First-principles data

We ran r2SCAN meta-GGA on MgZn4Bi (No. 216) and found that its plasma frequency is 7.46 eV, its rms Fermi velocity is 10.8 ×10⁵ m/s and its resistivity times mean free path is 10.1 ×10⁻¹⁶ Ω m².

When K2ZnCoF6 (No. 123) is calculated with r2SCAN+U, the electron density of states mass is 31 m_e, the effective density of conduction states at 300 K is 4.4e+21 per cm³, the distance to the next conduction band of its spin is 0.28 eV, the hole mass is 18 m_e, the hole density of states mass is 16 m_e and the effective density of valence states at 300 K is 1.7e+21 per cm³.

When AsP (No. 164) is calculated with r2SCAN+rVV10, the reflectance (450 nm) is 36 %, the reflectance (550 nm) is 34 %, the reflectance (633 nm) is 35 % and the reflectance (650 nm) is 35 %.

We ran r2SCAN+rVV10 on CrVSe4 (P2/m) and found that its plasma frequency is 2.57 eV, its rms Fermi velocity is 3.27 ×10⁵ m/s, its resistivity times mean free path is 28.0 ×10⁻¹⁶ Ω m², its lowest plasma frequency is 2.09 eV, its highest plasma frequency is 3.02 eV and its resistivity times mean free path along best axis is 19.7 ×10⁻¹⁶ Ω m².

When Li2PaIrO6 (No. 148) is calculated with r2SCAN meta-GGA, the electrons per atom (filled shells, Pa 6d) is 1.6, the band centre from the valence band top (filled shells, Pa 6d) is -4.55 eV, the electrons per atom (filled shells, Pa 5f) is 1.5, the band centre from the valence band top (filled shells, Pa 5f) is -3.03 eV, the electrons per atom (filled shells, Ir 5d) is 6.3 and the band centre from the valence band top (filled shells, Ir 5d) is -4.54 eV.

We ran r2SCAN+U on Ca2CrTa2O8 (No. 2) and found that its nearest neighbours (Ta–O) is 1.84 Å, its nearest neighbours (Cr–O) is 2.00 Å and its nearest neighbours (Ca–O) is 2.22 Å.

We ran r2SCAN+rVV10 on recoil-free γ-ray resonance absorption by antimony-121 in BiSbOSe2 (No. 129) and found that its isomer shift against InSb (Sb) is -5.70 mm/s, its quadrupole coupling (Sb) is 4.94 mm/s, its field gradient Vzz (Sb) is -11.3 ×10²¹ V/m² and its field gradient's asymmetry (Sb) is 0.00.

When Rb3AgMn2Br9 (P-3m1) is calculated with r2SCAN+U+rVV10, the electrons per atom (filled shells, Rb 4p) is 6.0, the band centre from the Fermi level (filled shells, Rb 4p) is -10.09 eV, the electrons per atom (filled shells, Ag 4d) is 9.7, the band centre from the Fermi level (filled shells, Ag 4d) is -3.24 eV, the electrons per atom (filled shells, Mn 3d) is 5.2 and the band centre from the Fermi level (filled shells, Mn 3d) is -3.97 eV.

When Cs2Al2Sb2O7 (No. 164) is calculated with r2SCAN meta-GGA, the hole mass (in the ab plane) is 7.1 m_e.

We ran r2SCAN meta-GGA on AgInF6 (No. 148) and found that its mean Bader charge (Ag) is 1.65 e, its mean Bader charge (In) is 2.23 e and its mean Bader charge (F) is -0.65 e.

When Sc3SeBr7 (No. 156) is calculated with r2SCAN+rVV10, the electrons per atom (filled shells, Sc 3d) is 1.6, the electrons per atom (filled shells, Se 4p) is 4.6, the band centre from the valence band top (filled shells, Se 4p) is -0.93 eV, the electrons per atom (filled shells, Br 4p) is 5.4 and the band centre from the valence band top (filled shells, Br 4p) is -1.93 eV.

When LaNiAl4 (No. 51) is calculated with r2SCAN meta-GGA, the mean Bader charge (La) is 1.17 e, the mean Bader charge (Ni) is -3.73 e and the mean Bader charge (Al) is 0.64 e.